KPrF4 [Pnma] was studied in r2SCAN shifted to the HSE06 gap, where its refractive index in the long-wavelength limit equals 1.52, its optical permittivity ε_opt equals 2.30, its refractive index n (λ = 589 nm) equals 1.53, its birefringence in the long-wavelength limit equals 0.009, its birefringence (λ = 589 nm) equals 0.010 and its constringence equals 93.